Compound; Space group; Case; Functional; Remark; Result
Hf3Cu4Si4; Immm, no. 71; relaxed using the r2SCAN functional, a the shortest axis and c the longest; LAK; -; "ballistic conductance per area (across the (001) plane) 0.395 ×10¹⁵ S/m²; ballistic conductance per area (across the (100) plane) 0.371 ×10¹⁵ S/m²; ballistic conductance per area (across the (010) plane) 0.506 ×10¹⁵ S/m²; ballistic conductance per area (across the (110) plane) 0.412 ×10¹⁵ S/m²; ballistic conductance per area (across the (101) plane) 0.369 ×10¹⁵ S/m²; ballistic conductance per area (across the (011) plane) 0.485 ×10¹⁵ S/m²"
clean Si(001)-2×1, with one Ge atom just under the site; -; reaction AsH3(g) → AsH2* + H* (dissociative adsorption) at the two atoms of one dimer (bare Si and bare Si), 2.36 nm² cell; rev-vdW-DF2//r²SCAN+rVV10; not checked against measurements; "adsorption energy before reaction (negative if bound) -0.88 eV; reaction energy (from the separated reactants to the product) -2.29 eV"
diamond (C); -; Cd_C defect, net charge: +1, number of unpaired electrons: 3; DFT (r2SCAN); -; on-site force constant of Cd (in any direction) 36.7 eV/Å²
wurtzite GaN; P63mc; As on N's site next to a vacancy of N, in its lowest form at each charge; hybrid DFT (HSE06); not checked against measurements; "relaxation volume (charge -1, Fermi level at the valence band top) 15.5 Å³; relaxation volume (charge -1, Fermi level at the conduction band bottom) 9.4 Å³; slope of the formation energy with tensile biaxial strain in the (001) plane (charge -1, Fermi level at the valence band top) -205 meV/%; slope of the formation energy with tensile strain under uniaxial stress along [100] (charge -1, Fermi level at the valence band top, minimum over orientations) -121 meV/%; slope of the formation energy with tensile strain under uniaxial stress along [100] (charge -1, Fermi level at the valence band top, maximum over orientations) 32 meV/%"
gas-phase DEA channel (MgBr2)2 + e⁻ → MgBr2⁻ + MgBr2; -; -; B2GP-PLYP-D3(BJ)//ωB97X-D3(BJ); not checked against measurements; thermochemical threshold energy at 0 K 0.57 eV
an O vacancy holding one H in amorphous In-Ga-Zn oxide (In:Ga:Zn = 5:1:6); -; mean over 7 sites with 2 In + 2 Zn around the site, Fermi level at the conduction band minimum, against ½O2 and ½H2; hybrid DFT (HSE06); "a learned potential made the glass; not checked against measurements"; formation energy (charge +1) 2.67 eV
gas-phase reaction [GaMe2(NEt2)]2 → 2 GaMe2(NEt2); -; -; ωB97M(2)//PBE0-D3(BJ); not checked against measurements; dissociation enthalpy at 298 K 192.1 kJ/mol
bare (0001)-oriented ruthenium surface; -; "N atom (in C8H24N4Ta; bonded to 2 C and Ta, and to Ru of the surface; N-C 1.46 Å, N-Ta 2.32 Å, N-surface Ru 2.15 Å) of reacted Ta(NMe2)5 (split into C8H24N4Ta (on Ru) and C2H6N (on Ru)), 0.99 nm⁻² coverage"; RPBE ΔSCF on r²SCAN+rVV10 geometries; "its lab check passed, but had no case like this; other products may be lower"; core-level N 1s binding energy (from the Fermi level, calibrated to one measured line) 398.52 eV
HfZrO4; Pc, no. 7; Fe_Hf defect, polar orthorhombic phase, Hf and Zr in alternate (001) planes, charge +2, spin 2, about C1 symmetry; PBEsol on HSE06 geometries; "a lower, rearranged state exists; the ground state is unsure"; "net spin on all the Fe atoms 2.24 electrons; net spin on all the Hf atoms 0.00 electrons; net spin on all the O atoms 1.75 electrons; net spin on all the Zr atoms 0.01 electrons"
gas-phase electron-impact dissociative ionization e + CBr3I → CBr2I⁺ + Br + 2e; -; -; B2GP-PLYP-D3(BJ)//ωB97X-D3(BJ); this method's mean absolute error is over its lab check's limit; thermochemical threshold energy at 0 K 9.82 eV
Ge–Si bond cleavage in GeH3-SiH3 (a cluster model of SiGe) by OH⁻ in aqueous solution; -; explicit solvation by 3 extra waters, 1 molar etchant, direct channel, not via an adduct; LC-ωPBE-D3(BJ)/SMD//B3LYP-D4; "this method missed its lab check; ωB97M-V's barriers for Ge and SiGe are far above those from measured etch rates"; "Gibbs energy barrier at 25 °C (largest rise from the reactants or any minimum reached first) 128.0 kJ/mol; log10 of the Eyring rate per bond in s⁻¹ (25 °C, 1 mol/L of etchant) -9.6"
reaction Ir(acac)(CO)2(g) + 9/2 O2(g) → Ir(s) + 6 CO2(g) + CO(g) + 7/2 H2(g); -; acac: acetylacetonate; r²SCAN+rVV10//rev-vdW-DF2; this method missed its lab check, putting depositions too far uphill; "electronic reaction energy -16.34 eV; reaction free energy with each gas at 1 bar (200 °C) -19.78 eV; reaction free energy with each gas at 1 bar (300 °C) -20.37 eV; reaction free energy with each gas at 1 bar (400 °C) -20.96 eV"
gas-phase electron-impact dissociative ionization e + InH3(NH3) → InH2(NH3)⁺ + H + 2e; -; -; ωB97M-V//ωB97X-D3(BJ); not checked against measurements; thermochemical threshold energy at 0 K 8.78 eV
amorphous In-Ga-Zn oxide (In:Ga:Zn = 2:1:2); -; "Zn atom (bonded to 3 O; to 4 O without the defect; 3.78 Å from the defect) at an O vacancy holding one H (charge -1; as H on metal; the missing O was bonded to 2 In and 2 Zn; nearest metals Zn at 2.0 Å, In at 2.1 Å, In at 2.3 Å, Zn at 2.4 Å and Ga at 2.7 Å)"; LAK on r²SCAN geometries; "such values missed their lab check; a learned potential made the glass; it may ionize in a larger cell; metals trap two of the electrons, and in HSE06 such forms are almost never as stable as charge +1"; quadrupole coupling C_Q of ⁶⁷Zn -15.1 MHz
shorted metal-ferroelectric-metal structure of Pca2_1 HfO2(001) with N-terminated TaN(111) as top and bottom electrodes; -; film: 8 cation layers, electrodes: rock-salt TaN strained to film, model: abrupt and single-domain, P reference: cubic fluorite, layer numbering: from the interface P points away from; r²SCAN+rVV10; "not checked against measurements; an electrode reconstructed"; "density of states at the Fermi level in cation plane 1 0.0017 per eV per cation; density of states at the Fermi level in cation plane 2 9.4e-05 per eV per cation; density of states at the Fermi level in cation plane 3 6.5e-06 per eV per cation; density of states at the Fermi level in cation plane 4 1.5e-06 per eV per cation; density of states at the Fermi level in cation plane 5 1.1e-05 per eV per cation; density of states at the Fermi level in cation plane 6 0.00016 per eV per cation"
Ge-I; -; Ti_Ge defect, lowest-energy structure taken separately for each charge; DD-r²SCAN; -; "lowest principal value of the elastic dipole (positive if it expands the crystal) (charge -1, Fermi level at the valence band top) 3.5 eV; middle principal value of the elastic dipole (positive if it expands the crystal) (charge -1, Fermi level at the valence band top) 3.5 eV; highest principal value of the elastic dipole (positive if it expands the crystal) (charge -1, Fermi level at the valence band top) 5.9 eV"